Calculated properties

[HSE06+D3] Cs5BiO (Immm): calculated least direct gap = 0.84 eV, calculated band gap with spin-orbit coupling = 0.54 eV, density = 5.19 g/cm³, energy above competing phases = 8 meV/atom
[r²SCAN+rVV10] ordered Cs0.5Rb0.5O (P-62m): calculated least direct gap = 2.55 eV
[r²SCAN+rVV10] HgCdPCl (Pna21): calculated least direct gap = 2.34 eV
[HSE06] ordered Ga0.75Al0.25P (I-42m): calculated least direct gap = 2.30 eV, calculated band gap with spin-orbit coupling = 2.25 eV
[HSE06] M'-thulium orthotantalate (remark: 4f levels left out): calculated least direct gap = 6.10 eV, calculated band gap with spin-orbit coupling = 5.65 eV
[HSE06] PbGe(BO3)2 (R-3): calculated least direct gap = 6.03 eV, calculated band gap with spin-orbit coupling = 5.18 eV
[HSE06] CuAuS (Cmcm): calculated least direct gap = 1.75 eV
[HSE06] Ba3RuO6 (P21/c): calculated least direct gap = 1.36 eV